Compound  Symmetry  Method  Remark  Calculated energy gap [eV]
tetragonal BiAcLaN  P4/nmm, no. 129  HSE06  -  0.2
trigonal Ho2O2Se  P-3m1, no. 164  HSE06  4f levels left out  3.1
Rb6BrCl2F3  C2/m  r2SCAN+rVV10  -  4.9
FeP4O11  P-1  r2SCAN+U  -  3.3
tetragonal NiCoZrSi2  I-4m2, no. 119  r2SCAN  -  0.0
monoclinic NpFeSrO5  C2/c, no. 15  r2SCAN+U  -  0.7
monoclinic strontium phosphinate  C2/c, no. 15  HSE06  -  7.0
monoclinic Ba4TeSeAt2  P2/m, no. 10  HSE06  -  0.0
monoclinic VKCsS3  C2/m, no. 12  HSE06  -  2.0
C9H7NS  P212121  HSE06  -  3.7
Rb2YPuO4  P2/m  r2SCAN  -  0.8
monoclinic Ag7La3Si4  C2/m, no. 12  HSE06  -  0.0
C34H22N6O14Zn4  P-1  r2SCAN+rVV10  -  3.1
Ti8PdAu3  P4/mmm  r2SCAN  -  0.0
Na3IrF6  P21/c  r2SCAN  -  3.1
hexagonal OsRb3Cl8  P63mc, no. 186  r2SCAN+rVV10  -  0.4